DFT results

HfNiGe (space group P63mc, No. 186) by PBEsol → bulk resistivity × MFP, basal plane 40.53 10⁻¹⁶ Ω m², ρ × λ parallel to the c axis 44.23 10⁻¹⁶ Ω m², ν_H 0.258, longitudinal wave speed c_L in a polycrystal 5.037 km/s, v_t (polycrystal) 2.876 km/s, θ_D^el 384.0 K
PdCu2Sn2 (space group P-6m2, No. 187) by PBEsol → bulk resistivity × MFP, basal plane 12.54 10⁻¹⁶ Ω m², ρ × λ parallel to the c axis 16.87 10⁻¹⁶ Ω m², ν_H 0.358, longitudinal wave speed c_L in a polycrystal 4.225 km/s, v_t (polycrystal) 1.986 km/s, θ_D^el 255.4 K
HfNb2C2N (space group P3m1, No. 156) by PBEsol → bulk resistivity × MFP, basal plane 9.306 10⁻¹⁶ Ω m², ρ × λ parallel to the c axis 13.11 10⁻¹⁶ Ω m², ν_H 0.229, longitudinal wave speed c_L in a polycrystal 7.471 km/s, v_t (polycrystal) 4.428 km/s, θ_D^el 652.4 K
W2CGe (space group R3m) by r2SCAN → bulk resistivity × MFP, basal plane 8.306 10⁻¹⁶ Ω m², ρ × λ parallel to the c axis 11.02 10⁻¹⁶ Ω m²
Ru4RhPt (space group P-6m2, No. 187) by PBEsol → bulk resistivity × MFP, basal plane 4.847 10⁻¹⁶ Ω m², ρ × λ parallel to the c axis 6.613 10⁻¹⁶ Ω m², ν_H 0.297, longitudinal wave speed c_L in a polycrystal 6.081 km/s, v_t (polycrystal) 3.270 km/s, θ_D^el 454.7 K
Au2In3Ag (space group R3m, No. 160) by PBEsol → bulk resistivity × MFP, basal plane 11.12 10⁻¹⁶ Ω m², ρ × λ parallel to the c axis 13.48 10⁻¹⁶ Ω m², ν_H 0.415, longitudinal wave speed c_L in a polycrystal 3.132 km/s, v_t (polycrystal) 1.196 km/s, θ_D^el 143.4 K
Cd2YSnN (space group P4/mmm) by r2SCAN → bulk resistivity × MFP, basal plane 26.80 10⁻¹⁶ Ω m², ρ × λ parallel to the c axis 39.76 10⁻¹⁶ Ω m², ν_H 0.292, longitudinal wave speed c_L in a polycrystal 4.397 km/s, v_t (polycrystal) 2.383 km/s, θ_D^el 289.9 K
PtNiGe (space group P4/nmm, No. 129) by PBEsol → bulk resistivity × MFP, basal plane 26.39 10⁻¹⁶ Ω m², ρ × λ parallel to the c axis 35.68 10⁻¹⁶ Ω m², ν_H 0.407, longitudinal wave speed c_L in a polycrystal 4.439 km/s, v_t (polycrystal) 1.760 km/s, θ_D^el 249.8 K
platinum (Pt) (space group P63/mmc, No. 194) by r2SCAN → bulk resistivity × MFP, basal plane 3.701 10⁻¹⁶ Ω m², ρ × λ parallel to the c axis 9.497 10⁻¹⁶ Ω m², ΔE vs. FCC 31.69 meV per atom
Ca2Pd (space group I4/mmm, No. 139) by PBEsol → bulk resistivity × MFP, basal plane 20.48 10⁻¹⁶ Ω m², ρ × λ parallel to the c axis 15.87 10⁻¹⁶ Ω m², ν_H 0.272, longitudinal wave speed c_L in a polycrystal 3.818 km/s, v_t (polycrystal) 2.137 km/s, θ_D^el 235.1 K
Hf2TaCu (space group P4/mmm, No. 123) by PBEsol → bulk resistivity × MFP, basal plane 8.335 10⁻¹⁶ Ω m², ρ × λ parallel to the c axis 17.69 10⁻¹⁶ Ω m²
AgNiZn2 (space group P4/mmm) by r2SCAN → bulk resistivity × MFP, basal plane 8.139 10⁻¹⁶ Ω m², ρ × λ parallel to the c axis 7.189 10⁻¹⁶ Ω m²
PtAu2In (space group P4/mmm, No. 123) by r2SCAN → bulk resistivity × MFP, basal plane 9.213 10⁻¹⁶ Ω m², ρ × λ parallel to the c axis 10.15 10⁻¹⁶ Ω m²
RuIrCu (space group P4/nmm) by PBEsol → bulk resistivity × MFP, basal plane 5.745 10⁻¹⁶ Ω m², ρ × λ parallel to the c axis 12.02 10⁻¹⁶ Ω m², ν_H 0.268, longitudinal wave speed c_L in a polycrystal 5.572 km/s, v_t (polycrystal) 3.139 km/s, θ_D^el 442.1 K
AgPt2Ga (space group I4/mmm, No. 139), same cell size and shape as MgPt2Ga by PBEsol → bulk resistivity × MFP, basal plane 13.11 10⁻¹⁶ Ω m², ρ × λ parallel to the c axis 7.773 10⁻¹⁶ Ω m²
SrMgAl (space group P4/nmm, No. 129) by PBEsol → bulk resistivity × MFP, basal plane 13.96 10⁻¹⁶ Ω m², ρ × λ parallel to the c axis 55.24 10⁻¹⁶ Ω m², ν_H 0.263, longitudinal wave speed c_L in a polycrystal 4.658 km/s, v_t (polycrystal) 2.644 km/s, θ_D^el 285.9 K
La2Cu2GeSn (space group P-6m2, No. 187) by PBEsol → bulk resistivity × MFP, basal plane 34.53 10⁻¹⁶ Ω m², ρ × λ parallel to the c axis 98.92 10⁻¹⁶ Ω m², ν_H 0.265, longitudinal wave speed c_L in a polycrystal 4.344 km/s, v_t (polycrystal) 2.456 km/s, θ_D^el 287.2 K
HfTi2 (space group P-6m2, No. 187) by r2SCAN → bulk resistivity × MFP, basal plane 15.03 10⁻¹⁶ Ω m², ρ × λ parallel to the c axis 14.71 10⁻¹⁶ Ω m²
IrPtCu2 (space group P4mm, No. 99), same cell size and shape as IrNiCu2 by PBEsol → bulk resistivity × MFP, basal plane 6.099 10⁻¹⁶ Ω m², ρ × λ parallel to the c axis 10.55 10⁻¹⁶ Ω m²
Y2ZrZn (space group P4mm) by r2SCAN → bulk resistivity × MFP, basal plane 11.60 10⁻¹⁶ Ω m², ρ × λ parallel to the c axis 20.02 10⁻¹⁶ Ω m²
CaPtAuIn (space group R3m, No. 160), same cell size and shape as SrPtAuIn by PBEsol → bulk resistivity × MFP, basal plane 9.999 10⁻¹⁶ Ω m², ρ × λ parallel to the c axis 27.47 10⁻¹⁶ Ω m²
anti-CdI2-type tantalum hemicarbide by PBEsol → bulk resistivity × MFP, basal plane 24.40 10⁻¹⁶ Ω m², ρ × λ parallel to the c axis 19.91 10⁻¹⁶ Ω m²
YHfB4 (space group P6/mmm, No. 191) by PBEsol → bulk resistivity × MFP, basal plane 11.41 10⁻¹⁶ Ω m², ρ × λ parallel to the c axis 15.06 10⁻¹⁶ Ω m², ν_H 0.131, longitudinal wave speed c_L in a polycrystal 7.804 km/s, v_t (polycrystal) 5.085 km/s, θ_D^el 753.5 K
TaPt2Ag (space group P4/mmm, No. 123), same cell size and shape as HfPt2Ag by PBEsol → bulk resistivity × MFP, basal plane 11.41 10⁻¹⁶ Ω m², ρ × λ parallel to the c axis 11.70 10⁻¹⁶ Ω m²
CaPdP (space group P63/mmc, No. 194) by PBEsol → bulk resistivity × MFP, basal plane 9.697 10⁻¹⁶ Ω m², ρ × λ parallel to the c axis 35.36 10⁻¹⁶ Ω m², ν_H 0.325, longitudinal wave speed c_L in a polycrystal 5.172 km/s, v_t (polycrystal) 2.632 km/s, θ_D^el 326.6 K
RuNiRh (space group I4mm, No. 107) by r2SCAN → bulk resistivity × MFP, basal plane 4.587 10⁻¹⁶ Ω m², ρ × λ parallel to the c axis 6.377 10⁻¹⁶ Ω m²
Nb (space group Im-3m), +1.5% uniaxial strain along [001] by BLYP → bulk resistivity × MFP, basal plane 3.999 10⁻¹⁶ Ω m², ρ × λ parallel to the c axis 4.057 10⁻¹⁶ Ω m², strain energy per atom 1.440 meV per atom, uniaxial stress (tension positive) 1.878 GPa
NbMoRhAl (space group P4mm, No. 99) by PBEsol → bulk resistivity × MFP, basal plane 8.689 10⁻¹⁶ Ω m², ρ × λ parallel to the c axis 15.14 10⁻¹⁶ Ω m²
Mo3Ge (space group P4/mmm, No. 123) by PBEsol → bulk resistivity × MFP, basal plane 6.319 10⁻¹⁶ Ω m², ρ × λ parallel to the c axis 5.521 10⁻¹⁶ Ω m²
NbNi2Zn (space group P4/mmm, No. 123) by r2SCAN → bulk resistivity × MFP, basal plane 8.135 10⁻¹⁶ Ω m², ρ × λ parallel to the c axis 13.33 10⁻¹⁶ Ω m²
BaCaCuGe (space group R3m, No. 160) by r2SCAN → bulk resistivity × MFP, basal plane 20.51 10⁻¹⁶ Ω m², ρ × λ parallel to the c axis 52.01 10⁻¹⁶ Ω m²
NbTi4Mo (space group P3m1, No. 156) by PBEsol → bulk resistivity × MFP, basal plane 10.30 10⁻¹⁶ Ω m², ρ × λ parallel to the c axis 10.16 10⁻¹⁶ Ω m², ν_H 0.443, longitudinal wave speed c_L in a polycrystal 5.075 km/s, v_t (polycrystal) 1.621 km/s, θ_D^el 217.2 K